Calculated properties

| formula | space group | system | expt. | functional | remark | result |
|---|---|---|---|---|---|---|
| trigonal ordered Si<sub>0.5</sub>Ge<sub>0.5</sub>(11-20) surface | P3m1 | slab thickness 3.9 Å, H-passivated | - | HSE | - | computed smallest direct gap 2.883 eV |
| orthorhombic HfNF(100) surface | Pmn2<sub>1</sub> | t<sub>film</sub> = 6.6 Å | - | optB88-vdW | - | ionization potential 5.11 eV |
| Sc2InAl2N5 | R-3m | neutral In vacancy, 40-atom cell, from the pure elements | - | GGA-PBEsol | - | formation energy 4.19 eV |
| SnTi<sub>2</sub>S<sub>3</sub>Se<sub>3</sub> | - | sheet | - | GGA-PBEsol | - | density of states within about 0.4 eV of the Fermi level 0.297 states/eV per atom |
| SnSi3Ge4 | R3m | As substituting for Ge (site 2 of 4), 6.25% As | - | r²SCAN | doubtful | density of states within about 0.4 eV of the Fermi level 0.118 states/eV per atom |
| Y2Tl5In | I4/mmm | - | - | GGA-PBEsol | - | density of states within about 0.4 eV of the Fermi level 0.520 states/eV per atom |
| Ga | - | (0001) film, ~12 Å thick, outermost Ga replaced by In | - | vdW-DF2 | doubtful | density of states within about 0.2 eV of the Fermi level 0.569 states/eV per atom |
| monoclinic ordered WSe<sub>1.25</sub>Te<sub>0.75</sub> | Pm | V<sub>Se</sub><sup>×</sup> (site 1 of 5), 24 atoms per supercell, pure elements as reference | - | LDA | doubtful: it includes the strain energy of another functional's geometry | formation energy 3.80 eV |
| 2H-MoTe2 | P63/mmc | sheet, 3 layers | MoTe2 (P63/mmc): ionisation energy 4.9 eV ((0001) face, photoemission) | HSE06@PBE | - | ionization potential 4.86 eV |
| rhombohedral AlYO<sub>3</sub>(11-20) surface | R-3c | t<sub>film</sub> = 5.3 Å | - | HSE06@PBE | - | electron affinity 1.99 eV |
| rhombohedral ZrHf<sub>3</sub>CN<sub>3</sub> | R3m | - | - | r²SCAN | doubtful: it includes the strain energy of another functional's geometry | formation energy -1.75 eV per atom |
| trigonal Ga<sub>2</sub>In<sub>4</sub>PAs<sub>5</sub> | P3m1 | - | - | GGA-PBEsol | - | lattice constant a 4.179 Å; lattice constant c 20.55 Å |